At the r2SCANh level, Na2 Pt1 S2 [No. 36] shows a computed least direct gap of 2.65 eV, a density of 5.09 g/cm³ and an energy above competing phases of -35 meV/atom. According to DFT (r2SCAN), Mn1 Ni1 O8 P2 [No. 12] has a computed least direct gap of 0.92 eV. According to hybrid DFT (HSE06), Cs2 I6 Zr1 [No. 225] has a computed least direct gap of 2.64 eV. According to DFT (r2SCAN), scheelite-type NaTcO4 [No. 88] has a computed least direct gap of 3.18 eV. According to hybrid DFT (HSE06), Cu1 Te1 Tl1 [No. 129] has a computed least direct gap of 1.64 eV. At the hybrid DFT (HSE06) level, B5 Li3 Na2 O10 [No. 14] shows a computed least direct gap of 7.16 eV. According to hybrid DFT (HSE06), O4 Rh1 V1 [No. 35] has a computed least direct gap of 1.08 eV. According to r2SCAN+U, F5 Fe3 O2 [No. 20] has a computed least direct gap of 1.93 eV. According to hybrid DFT (HSE06), F4 Pb1 Ra1 [No. 129] has a computed least direct gap of 5.26 eV. According to hybrid DFT (HSE06), Be1 O4 Sc1 Y1 [No. 62] has a computed least direct gap of 5.76 eV. At the hybrid DFT (HSE06) level, Li1 Sb1 Se2 [No. 164] shows a computed least direct gap of 1.18 eV. According to hybrid DFT (HSE06), Li3VS4 [Pmn21] has a computed least direct gap of 2.80 eV. According to hybrid DFT (HSE06), Bi2 O2 Te1 [No. 139] has a computed least direct gap of 1.72 eV. At the hybrid DFT (HSE06) level, O4 Th1 Ti1 [No. 141] shows a computed least direct gap of 5.73 eV. According to r2SCAN+U, Cl2 Mn1 [No. 224] has a computed least direct gap of 4.77 eV. At the hybrid DFT (HSE06) level, beta-Na2ThF6 shows a computed least direct gap of 9.10 eV and a density of 5.41 g/cm³. At the hybrid DFT (HSE06) level, Co1 Na2 O3 [No. 12] shows a computed least direct gap of 2.79 eV and a density of 4.23 g/cm³. At the hybrid DFT (HSE06) level, Au2O(CO3) [P-1] shows a computed least direct gap of 1.48 eV. According to hybrid DFT (HSE06), Y2NI2F [Pccm] has a computed least direct gap of 4.01 eV. According to DFT (r2SCAN), CuAl2Cl8 [P21/c] has a computed least direct gap of 1.42 eV. At the r2SCANh level, B2 Cu1 Li1 Se4 [No. 82] shows a computed least direct gap of 2.58 eV and a density of 4.94 g/cm³. At the hybrid DFT (HSE06) level, RbClF2 [I4/mcm] shows a computed least direct gap of 5.24 eV. According to hybrid DFT (HSE06), B1 H1 O3 Si1 [No. 146] has a computed least direct gap of 7.93 eV. According to r2SCAN+D4, GaI3 [P21/c] has a computed least direct gap of 2.54 eV.